DFT results

ωB97M-V//r2SCAN+rVV10 gives the reaction O-VO(OiPr)2* + H → O-VO(OiPr)(OCMe2)* + H2 (hydrogen abstraction by a radical; following O-H* + VO(OiPr)3 → O-VO(OiPr)2* + iPrOH; the grafted V is bonded to one O of the surface) on α-cristobalite SiO2(101) with 4.9 single silanols per nm² (1.63 nm² cell) (remark: not checked against measurements) an adsorption energy before reaction (negative if bound) of 0.15 eV, an E_rxn (separated products vs. separated reactants) of -1.80 eV, a reaction energy ΔE, separated reactants → separated products, at the most favorable site found of -2.02 eV, an energy change from separated reactants to products still adsorbed on the surface of -1.87 eV and a ΔE_des of the gaseous product of 0.07 eV.